* ordered CdTe0.125Se0.5S0.375 [P3m1]: Stillinger-Weber (force field) K_0 55 GPa